Ba6SnSbN2 (P-6m2, hexagonal), neutral missing N atom; r2SCAN; vacancy-induced change in total magnetic moment: -4.21 μ_B